First-principles data

- double perovskite RuNiLa$_{2}$O$_{6}$(10$\bar{1}$) surface, outermost layer 2 O, subsurface O, from the bulk band edges: r²SCAN ionization energy 4.23 eV